{"formula": "(110)-oriented L21 ThAu2In surface", "case": "12.5 Å thick film", "xc": "OFR2", "remark": "doubtful: it includes the strain energy of another functional's geometry", "γ_surf [J m-2]": 1.11}
{"formula": "NaSc2BiO6", "sg": "R3", "case": "Na_Bi[0] center, supercell size: 40 atoms", "xc": "optPBE-vdW", "total spin magnetic moment of the cell [μB]": 4, "largest single-site spin moment (m_max) [μB]": 0.621}
{"formula": "(001)-oriented AuAl surface", "sg": "P4/nmm", "case": "15.8 Å thick film", "xc": "DFT (PBEsol)", "workfunction [eV]": 4.33}
{"formula": "(001)-oriented KCuS surface", "sg": "Pnma", "case": "15.5 Å thick film", "xc": "DFT (PBEsol)", "ionisation energy [eV]": 3.69}